{"formula": "double perovskite NbO6Sr2Y", "xc": "r2SCAN", "energy above the convex hull [meV atom⁻¹]": 0.0, "atomisation energy per atom [eV/atom]": 6.51, "theoretical density [g/cm³]": 5.34}
{"formula": "CdS2Zn(110)", "sg": "I-42d", "case": "terminated by S over CdZn", "xc": "r2SCAN", "surface formation energy [J/m2]": 0.50}
{"formula": "CdCu2GeSSe3", "sg": "Cm", "case": "point defect V_S, at the defect's most favorable μ limit", "xc": "r2SCAN with HSE06 band edges", "remark": "further charges may be stable", "formation energy ΔEf with the Fermi level at the center of the bandgap [eV]": 1.48}
{"formula": "scheelite-type F4SrZn(101)", "case": "terminated by F over Zn, from the bulk band edges", "xc": "HSE06", "electron affinity (EA) [eV]": 2.35}
{"formula": "hexagonal La2O3", "sg": "P-3m1", "case": "V_O-V_O", "xc": "r2SCAN", "remark": "v_O–v_O(+4) may not be converged", "binding energy of the complex (positive if bound) for V_O^{+2} + V_O^{+2} → (V_O-V_O)^{+4} [eV]": -0.84}
{"formula": "AgBiCa", "sg": "P63mc", "case": "point defect Ag_Ca, at the defect's most favorable μ limit", "xc": "r2SCAN+rVV10 with HSE06 band edges", "formation energy ΔEf with the Fermi level at the center of the bandgap [eV]": 0.37}
{"formula": "F3Mo(0001)", "sg": "R-3c", "case": "terminated by half a plane of Mo over 3 F, from the bulk band edges", "xc": "HSE06", "electron affinity (EA) [eV]": 2.99}
{"formula": "AsCa3Cl3", "sg": "Pm-3m", "case": "point defect C_As", "xc": "DD-RSH-CAM", "transition level ε(+1/0) measured from the VBM [eV]": 0.99, "transition level ε(+1/0) measured down from the CBM [eV]": 2.67, "transition level ε(0/−1) measured from the VBM [eV]": 1.82, "transition level ε(0/−1) measured down from the CBM [eV]": 1.84}
{"formula": "2H-WS2", "sg": "P63/mmc", "case": "Nb on W's site next to a vacancy of S", "xc": "HSE06", "binding energy of the complex (positive if bound) for Nb_W^{-1} + V_S^{0} → (Nb_W-V_S)^{-1} [eV]": 0.09}
{"formula": "CuPrSb2(101)", "sg": "P4/nmm", "case": "terminated by Sb over CuSb", "xc": "r2SCAN", "Sb surface-atom displacement along the outward normal, referenced to the slab center [Å]": -0.02}
{"formula": "La6Ni2Pd", "sg": "Immm", "xc": "r2SCAN", "E_form [eV/atom]": -0.32}
{"formula": "Fe3Ni2(015)", "sg": "Immm", "case": "terminated by Fe3Ni2 over Fe3Ni2", "xc": "r2SCAN", "Fe magnetic moment (topmost sites, within atomic spheres) [Bohr magnetons]": 3.14, "Ni magnetic moment (topmost sites, within atomic spheres) [Bohr magnetons]": 0.86}
{"formula": "BaPZr", "sg": "P4/nmm", "xc": "r2SCAN+rVV10", "vertical distance between the top and bottom atoms of a layer [Å]": 6.32, "strain ε of the layer when freed from the bulk [%]": -0.6, "layer-to-layer distance in the crystal [Å]": 10.64, "shortest interatomic distance between layers [Å]": 5.15}
{"formula": "corundum Al2O3", "case": "interstitial N (N_i) diffusion, q=-3", "xc": "r2SCAN", "remark": "this method missed its lab check", "3D migration barrier [eV]": 2.48}
{"formula": "C2H3CuN4S", "sg": "P21/c", "case": "(100) surface, ending in H (out of CH) over C (out of CH) and 2 H", "xc": "r2SCAN+rVV10", "H surface-atom displacement along the outward normal, referenced to the slab center [Å]": 0.03}
{"formula": "AgAsF7(010)", "sg": "Pnma", "case": "terminated by 2 F over AgAsF3, from the bulk band edges", "xc": "HSE06", "electron affinity (EA) [eV]": 7.38}